* interstitial-type Zn defect near the boundary of non-crystalline Al2O3 on non-crystalline InGaZn4O7, 4.0 Å into the amorphous Al2O3 from interface 1, bonded to 5 O at charge +2: HISS (remark: one site in one model; shallow levels aren't counted) lowest-formation-energy charge state across the whole amorphous InGaZn4O7 band gap 2 e